CdNiCl4 [I-4], on the lattice of CdZnCl4 by PBE+U → net moment 0.33 μB per atom